* iridium dioxide (space group No. 136): HSE06 hybrid DFT largest atomic moment 0.44 μB, magnetisation 0.36 T